- interstitial C at the metastable form of the Σ5 (310)[001] symmetric tilt grain boundary in θ-CuAl2, one impurity atom per 0.91 nm²: DFT (r2SCAN) (remark: not checked against measurements; a lower structure may exist) segregation energy from an interstitial site in bulk CuAl2 (negative if bound) (most stable site) -0.68 eV
- interstitial F at the metastable form of the coincidence interface of Al-terminated θ-CuAl2(001) with N-terminated WC-type TaN(0001), one solute per 1.08 nm² of interface, lattice-matched at 3:15 surface cells with a 15° twist, mismatch strain of 0.1% and -3.7% taken up by TaN: DFT (PBEsol) (remark: not checked against measurements; an idealized interface, with no sites tried inside the TaN; the clean interface may be only metastable; a lower structure may exist) segregation energy from an interstitial site in bulk CuAl2 (negative if bound) (most stable site) -0.88 eV